We ran r2SCAN+rVV10 on F2 Mg1 O6 Se2 in P-3 and found that its elastic constant C15 is -1.8 GPa.